According to PET-OMAD-S (machine-learned potential), copper indium antimonide (CuIn6Sb2) in P-62m (P-62m order with 42% unlike pairs) has a formation energy of 0.1 eV/atom.

According to r2SCAN+D3(BJ), C10H12N2O8S2 in P-1 (at 1 GPa) has a lowest optical phonon at the zone centre (negative if imaginary) of 61.23 cm⁻¹.

According to r2SCAN+D4, AgAl3P2Se2 in P-4m2 (on the lattice of AgAl3As2Se2) (remark: doubtful) has a hole mass (harmonic mean over directions) of 0.587 m_e.

At the MACE-MPA-0+D3(BJ) (machine-learned potential) level, CBr2Se4 in Pna2_1 (at 1 GPa) (remark: doubtful: it relaxed to a cell whose proportions differ from the given one's by over 8%; without LO-TO splitting) shows a highest zone-center phonon frequency of 749 cm-1.

According to HSE06, NiSeTe in P213 (remark: doubtful: it includes the strain energy of another functional's geometry) has a formation energy of -0.2 eV/atom.

According to PBEsol, Mg2MnSe3 in Imm2 (spins parallel) has a largest spin moment on one atom of 4.245 μB.

At the r2SCAN level, manganese cobalt germanide (Mn2Co3Ge) in P-3m1 (at 6 GPa) shows a lattice constant a of 3.979 Å, a lattice constant c of 4.892 Å, a density of 8.896 g/cm³, a mean distance to the nearest neighbour of 2.434 Å and a mean distance from the Co site to its 8 nearest neighbours of 2.440 Å.

At the MACE-MPA-0+D3(BJ) (machine-learned potential) level, Cs2BaGe2Te4 in C2/m shows a volume of 39 Å³/atom.

According to PET-OMAD-S (machine-learned potential), magnesium mercury zinc telluride (Mg2HgZnTe4) in Cm (remark: without LO-TO splitting) has a highest zone-center phonon frequency of 260 cm-1.

According to PET-MAD-S 1.6 (machine-learned potential), W5Se8 in C2/m has a formation energy of -0.4 eV/atom.

According to r2SCAN+D3(BJ)-ATM, 27H-SiC in P3m1 has a calculated band gap of 2.3 eV. Measurements on SiC (6H, P63mc) find a band gap of 2.86 eV (300 K).

According to B1WC, Cs2NaSbO4 in I-4 has a volume of 21 Å³/atom.